Simulation summary

Task: estimate the r2SCAN result for Nb on Ga's site in beta-Ga2O3 (C2/m) (octahedral Ga site, charge +1, 1 unpaired electron).
Answer: Nb displacement from the ideal lattice site 0.05 Å